TiSnBa2O6 (P4/mmm, tetragonal), -1.5% biaxial strain parallel to (110) by DFT (PBEsol) → volume 13 Å³ per atom
MoZrN2 (P-6m2, hexagonal) by DFT (PBE) → density of states within about 0.2 eV of the Fermi level 0.513 states/eV per atom, mean Fermi velocity 2.518 10⁵ m/s, Drude plasma energy (mean over directions) 3.222 eV, Drude plasma energy (in the basal plane) 3.396 eV, Drude plasma energy (along c) 2.844 eV, resistivity times mean free path, ρλ (mean over directions) 14.60 10⁻¹⁶ Ω m²
Ge2SnTiO6 (Pmm2, orthorhombic) by SevenNet-l3i5 (machine-learned potential) → lowest optical phonon at the zone centre (negative if imaginary) -132.1 cm⁻¹
Ti3HfGe2Si6 (P2, monoclinic), at p = 12 GPa by DFT (PBE) → longest distance from Si to its first shell of neighbours 3.249 Å, change in volume -7.465 %
GaTe, 2D form by DFT (LDA) → electron affinity 3.6 eV
SnSi3C4 (P-43m), -0.8% uniaxial strain along [111] by GW (G0W0@PBE) → theoretical smallest direct gap 2.460 eV
LiPd (P-6m2) by DFT (PBEsol) → resistivity times mean free path, ρλ (in the basal plane) 7.628 10⁻¹⁶ Ω m², resistivity times mean free path, ρλ (along c) 31.78 10⁻¹⁶ Ω m²
VZr2HfO8 (Pmm2, orthorhombic) by DFT (PBE) → net moment 0.1 μB per atom
Mn3CoNi4 (Cmmm) by MEAM (force field) (remark: doubtful: it relaxed to a cell whose proportions differ from the given one's by over 8%) → volume 12 Å³ per atom
V2CO2, 2D form by BLYP → net moment 0.3 μB per atom
Tl2CS (R-3m, rhombohedral) by PET-MAD-S 1.6 (machine-learned potential) → energy of formation 0.8 eV per atom
Fe3Co2Ni (P2/m), +2% biaxial strain in the (100) plane by DFT (LDA) → theoretical band gap 0.0 eV
AlIn2Y2N5 (R-3m, rhombohedral) by DFT (PBEsol) → lattice constant a 3.302 Å, lattice constant c 39.40 Å, density 6.755 g/cm³, mean distance to the nearest neighbour 2.296 Å, shortest distance from N to its first shell of neighbours 2.205 Å, longest distance from N to its first shell of neighbours 2.368 Å
CoMg3F8 (Cmmm, orthorhombic), +2% biaxial strain parallel to (100) by MACE-MPA-0 (machine-learned potential) → volume 12 Å³ per atom
Pb3SnS4 (Cmmm, orthorhombic) by DFT (PBEsol) → lattice constant a 8.294 Å, lattice constant b 11.72 Å, lattice constant c 4.145 Å, density 7.156 g/cm³, mean distance to the nearest neighbour 2.914 Å, shortest distance from S to its first shell of neighbours 2.896 Å
MoCrN2 (Pmm2, orthorhombic), -1% biaxial strain parallel to (001) by SevenNet-0 (machine-learned potential) → energy relative to the unstrained cell 3.345 meV/atom, mean in-plane stress, positive in tension -5.678 GPa